| Formula | Space group | System | Functional | Work function [eV] |
|---|---|---|---|---|
| SnTaSe4 | P2/m | free-standing 2D crystal, 2 monolayers | r²SCAN | 5.39 |